DFT results

gaseous TeH(vinyl)⁺, doublet, cation of: hydrido(vinyl)tellurium | ωB97X-D3(BJ) | Te-H distance (center to ligand): 1.654 Å | Te-C distance (center to ligand): 2.032 Å | C-Te-H angle: 95 degrees
an isolated pair of neutral S and Y atoms, lowest electronic state found, classical scattering by the repulsive part of the potential, by centre-of-mass energy | scalar-relativistic ωB97M-V (remark: not checked against measurements) | momentum-transfer cross section (at 100 eV): 4.04 Å² | momentum-transfer cross section (at 300 eV): 2.40 Å² | momentum-transfer cross section (at 1000 eV): 1.15 Å² | momentum-transfer cross section (at 3000 eV): 0.549 Å²
addition reaction WO₂Cl₂ + BH₃ → WH(O)(BH₂O)Cl₂ in the gas phase | transition-state theory with Eckart tunneling on PW6B95-D3(BJ)//ωB97X-D3(BJ) (remark: not checked against measurements; in ωB97M-V at 300 °C it's limited by collisions, so only an upper bound; overstated, as the saddle lies below the reactants; may be far slower at low pressure) | log10 of the rate constant in cm³ molecule⁻¹ s⁻¹ (100 °C, high-pressure limit): -9.2 | log10 of the rate constant in cm³ molecule⁻¹ s⁻¹ (200 °C, high-pressure limit): -9.2 | log10 of the rate constant in cm³ molecule⁻¹ s⁻¹ (300 °C, high-pressure limit): -9.1 | log10 of the rate constant in cm³ molecule⁻¹ s⁻¹ (400 °C, high-pressure limit): -9.1
ZrBe5 [P6/mmm], r2SCAN structure | r2SCAN | ballistic conductance per area (across the (0001) plane): 0.364 ×10¹⁵ S/m² | ballistic conductance per area (across the (10-10) plane): 0.386 ×10¹⁵ S/m² | ballistic conductance per area (across the (11-20) plane): 0.384 ×10¹⁵ S/m² | ballistic conductance per area (across the (10-11) plane): 0.385 ×10¹⁵ S/m²
gas-phase reaction W(OEt)6 → W(OH)(OEt)5 + C2H4 | transition-state theory on r2SCAN-D4//PBE0-D3(BJ) (remark: not checked against measurements) | log10 of the high-pressure rate constant in s⁻¹ (200 °C): -13.2 | log10 of the high-pressure rate constant in s⁻¹ (300 °C): -8.5 | log10 of the high-pressure rate constant in s⁻¹ (400 °C): -5.1
hydroxylated α-Al₂O₃ substrate, (0001) face, bridging OH site density 15.3 nm⁻², reaction O-H* + B2H6 → O-B2H5* + H2 (first ligand exchange), 1.37 nm² cell | ωB97M-V//r2SCAN+rVV10 (remark: not checked against measurements; other bonds change too) | reaction energy (from the separated reactants to the separated products): 1.06 eV | reaction energy (from the separated reactants to the adsorbed products, before desorption): 0.92 eV | desorption energy of the gaseous product: 0.14 eV
GaAs (F-43m) with Zn on 6.25% of the Ga sites (1.4×10²¹ cm⁻³), periodic array of neutral dopants, at the undoped r2SCAN lattice, no spin-orbit coupling | r2SCAN (remark: not checked against measurements) | Fermi level below the valence band edge: 0.328 eV | Fermi level below the conduction band edge: 1.254 eV
wurtzite AlN with Sr on 12.5% of the cation sites and Si on 12.5% of the cation sites, stress-free, one quasi-random Al36Sr6Si6N48 cell | HSE06 (remark: the same calculation in r2SCAN+rVV10 missed its lab check) | optical permittivity perpendicular to c: 4.44 | optical permittivity along c: 4.52
aqueous-phase ligand exchange equilibrium [Ir(H₂O)₆]³⁺ + NH₃ ⇄ [Ir(NH₃)(H₂O)₅]³⁺ + H₂O | r2SCAN-D4/SMD//B3LYP-D4 with no outer waters (remark: the same calculation in ωB97M-V/SMD missed its lab check; the method's mean absolute error on like measurements is 8.8 log units) | log10 of the binding constant at 25 °C: 15.8
the hcp Ru(0001) / about 10 Å of melt-quenched Ta2N / hcp Ru(0001) junction, the lowest in energy of 3 small samples, listed from the bottom up, close-packed rows parallel | LAK + Landauer transport (remark: the same calculation in r2SCAN missed its lab check on sharp joins of pure metals; a learned potential made the glass; the film is partly ordered) | specific resistance: 3.48 fΩ m² | mean electron reflection probability: 85.5 % | Landauer conductance per area: 0.2456 ×10¹⁵ S/m²
HfO2 [Pca21], interstitial H next to interstitial H, charge +1, spin 1/2, about C1 symmetry, nucleus: Hf with 7 O at 2.13 to 2.21 Å and 1 H at 2.45 Å, 2.59 Å from the atom with the most spin | r2SCAN on HSE06 geometries (remark: hardly checked against measurements for such a metal; this charge is never the stable one; the electron may be partly the host's own; the orbital term is left out, and may be large; the isotropic part lacks core polarization) | isotropic ¹⁷⁷Hf hyperfine coupling a: -5.22 MHz | axial ¹⁷⁷Hf hyperfine coupling b (A∥ = a + 2b): 9.42 MHz
dissociative electron ionisation of an isolated Ti(SiCl₃)Cl₃ molecule giving neutral Ti(SiCl₃)Cl₂, Cl⁺ and 2 outgoing electrons | B2GP-PLYP-D3(BJ)//ωB97X-D3(BJ) (remark: not checked against measurements) | thermochemical threshold energy at 0 K: 16.80 eV
In-Ga-Zn oxide (amorphous, 4:1:1 metal atomic ratio), In atom (bonded to 6 O; 3.04 Å from the defect) at interstitial H (charge +1; as a hydroxyl; nearest metals In at 2.7 Å, In at 2.7 Å, In at 2.8 Å, In at 3.0 Å and In at 3.1 Å) | HSE06 on r2SCAN geometries (remark: such values missed their lab check, which had only other elements; a learned potential made the glass; the structure isn't a minimum in HSE06; includes a lasting rearrangement of the glass) | quadrupole coupling C_Q of ¹¹⁵In: 279 MHz
5-fold site of α-AlF₃(01-12), reaction AlH2* + F* + SiH4(g) → AlH3* + SiH3F(g) at a top Al atom (originally bonded to 5 F), 1.92 nm² cell | r2SCAN+rVV10 (remark: not checked against measurements) | reaction energy of the ligand's uptake: 1.23 eV
Au + Pb system (two neutral atoms in free space), lowest electronic state found, the interaction energy over the bare nuclei's repulsion | scalar-relativistic r2SCAN (remark: not checked against measurements; lacks spin-orbit coupling, which matters here) | screening function (1.2 Å apart): 0.00216 | screening function (1.3 Å apart): 0.00153 | screening function (1.4 Å apart): 0.00106 | screening function (1.5 Å apart): 0.000733 | screening function (1.6 Å apart): 0.000488 | screening function (1.8 Å apart): 0.000188
the reaction Al(C2H5)3* → Al(C2H5)2* + C2H5* on Al-terminated θ-CuAl2(001) precovered with 1.1 dmap per nm², 1.83 nm² cell, dmap: 1-dimethylamino-2-propoxide | harmonic transition-state theory on rev-vdW-DF2 (remark: this method missed its lab check on clean surfaces' barriers; the saddle has no imaginary mode on a rigid slab; the saddle is mainly another motion than the bond's breaking; may be too fast, as any rise to the separated fragments isn't counted) | log10 of the reaction probability per collision from the gas (300 °C, if the layer doesn't block it): 0.0
polar o-ZrO₂ with 3.12% of the cations replaced by Sr and 1.56% of the O sites left vacant as compensation, (111) film at +3% biaxial strain, one quasi-random Zr31SrO63 cell, uniform polarization reversal with oxygen crossing the cation planes, through Pbcm | r2SCAN+rVV10 (remark: this method missed its lab check; real films switch at far lower fields) | intrinsic coercive field from the path's steepest slope (forward): 15.1 MV/cm | intrinsic coercive field from the path's steepest slope (backward): 14.5 MV/cm
gas-phase reaction CoCp(cod) + H2 → CoH(cod) + CpH, cod: 1,5-cyclooctadiene | ωB97M-V//PBE0-D3(BJ) (remark: not checked against measurements; unsure, as CCSD(T) disagrees; a ground state's spin is unsure) | reaction enthalpy at 298 K: 194.2 kJ/mol | Gibbs energy of reaction at 298 K and 1 bar: 164 kJ/mol | Gibbs energy of reaction at 500 K and 1 bar: 144 kJ/mol | Gibbs energy of reaction at 700 K and 1 bar: 125 kJ/mol
Bi-substituted SiGe (F-43m, Si-site dopant fraction 6.25%, dopant concentration 1.5×10²¹ cm⁻³), ordered alloy, periodic array of neutral dopants, at the undoped r2SCAN lattice, no spin-orbit coupling | r2SCAN (remark: not checked against measurements) | shift on doping of the lowest level into which the conduction band edge splits: -0.137 eV | spectral weight of the lowest level into which the conduction band edge splits: 87 % | shift on doping of the second-lowest level into which the conduction band edge splits: 0.345 eV | spectral weight of the second-lowest level into which the conduction band edge splits: 9 %
In-Ga-Zn oxide (amorphous, 2:1:2 metal atomic ratio), In atom (bonded to 5 O at 2.12 to 2.25 Å), defect-free, quenched sample 2 | r2SCAN with semicore states (remark: such values missed their lab check, which had only other elements; a learned potential made the glass) | quadrupole coupling C_Q of ¹¹⁵In: -204 MHz
tetragonal WSi2 [I4/mmm] | TASK (remark: not checked against measurements) | Fermi surface area summed over both spins: 5.62 Å⁻² | mean Fermi velocity: 8.35 ×10⁵ m/s | density of states at the Fermi level: 0.0565 states/(eV atom)
diamond cubic Si [Fd-3m], point defect Zr_Si, neutral, Zr relaxed off the site | PBEsol (partly with r2SCAN force constants) + T-matrix and Boltzmann transport (remark: the same calculation in r2SCAN missed its lab check; rough, as it's largely extrapolated to long waves; from a small supercell, whose images affect the defect strongly) | lattice thermal conductivity at 300 K (1e21 defects/cm³): 18.6 W/(m K)
formation of SiH₃(NH₂) and SiF(OH)(OSiH₃)₂ from HF and Si(OH)(OSiH₃)₂(NHSiH₃) in aqueous solution, undissociated molecules at 1 mol/L in pure water, no explicit solvent | DLPNO-CCSD(T)/CBS//B3LYP-D4 plus ωB97M-V/SMD solvation (remark: checked against only a few measurements; the continuum hydrates HF too weakly) | Gibbs energy of reaction at 25 °C: -67.8 kJ/mol
Cu(110) surface carrying 2.8 adsorbed sulfur atoms per nm², with no termination before adsorption, reaction S(g) → S(surface), 0.72 nm² cell | rev-vdW-DF2//r2SCAN+rVV10 (remark: r2SCAN+rVV10 missed its lab check) | mean reaction energy (from zero up to this coverage): -4.91 eV
clean W(110) surface, reaction Mo(C6H6)2 → C12H11Mo* + H* (by C-H scission), 1.13 nm² cell, gas at 10 Pa | transition-state theory on optB88-vdW//r2SCAN+rVV10 (remark: r2SCAN+rVV10 missed its lab check on sticking probabilities; crowded by its periodic images) | log10 of the reverse rate constant in s⁻¹ (250 °C): 3.6
reaction MoO2F2(g) + CH3OH(g) → Mo(s) + CO2(g) + H2O(g) + 2 HF(g) | ωB97M(2) with measured sublimation enthalpies (remark: the same calculation in ωB97M-V missed its lab check) | reaction enthalpy at 298 K: 0.22 eV
gas-phase reaction SiH2(NHtBu)2 + NH3 → SiH2(NH2)(NHtBu) + tBuNH2 | ωB97M(2)//PBE0-D3(BJ) (remark: not checked against measurements) | reaction enthalpy at 298 K: 2.6 kJ/mol
the reaction Sc(C2H5)I2* → ScI2* + C2H5* on Al/Sc-terminated Al3Sc(111) | rev-vdW-DF2 (remark: this method missed its lab check) | activation barrier from the adsorbed reactant: 0.56 eV
zircon-type ZrSiO₄, (Hᵢ + V_O) complex, in its lowest form at each charge | DD-r2SCAN (remark: the supercell may bias an open shell's anisotropy; not checked against measurements) | lowest principal value of the elastic dipole (positive if it expands the crystal) (charge -2, Fermi level at the valence band top): -2.4 eV | middle principal value of the elastic dipole (positive if it expands the crystal) (charge -2, Fermi level at the valence band top): 5.1 eV | highest principal value of the elastic dipole (positive if it expands the crystal) (charge -2, Fermi level at the valence band top): 11.9 eV
gas-phase reaction AlH2(tBu) → AlH + isobutane | r2SCAN-D4//PBE0-D3(BJ) (remark: not checked against measurements) | activation enthalpy at 298 K (one step): 198.8 kJ/mol
Bi adatom on free-standing monolayer h-BN | r2SCAN+rVV10 (remark: the conduction band edge is a weakly bound state; such values missed their lab check) | transition level below conduction band (+1/0): 5.09 eV | transition level below conduction band (0/-1): 0.78 eV
interstitial O₂ molecule in a-GaZnO with Ga:Zn = 2:1, at a site beside a void where it rests at charge 0 as a triplet O2 molecule, with O bonded to Zn at 2.34 Å, and O bonded to no metal | DD-PBE0 (remark: a learned potential made the glass; not checked against measurements, and a related check on crystals missed; one site in one model; includes a lasting rearrangement of the glass) | effective correlation energy U: 0.57 eV